Computed values

Ti replacing Sn in rutile SnO2 (space group P4_2/mnm, No. 136) (charge +1, spin 1/2, about C2v symmetry, nucleus: Sn with 6 O at 2.05 to 2.09 Å, 4.83 Å from the atom with the most spin, mean of 4 alike) was studied in r2SCAN on HSE06 geometries (remark: the isotropic part lacks core polarization), where its isotropic ¹¹⁹Sn hyperfine coupling a equals 22.7 MHz and its axial ¹¹⁹Sn hyperfine coupling b (A∥ = a + 2b) equals -0.43 MHz.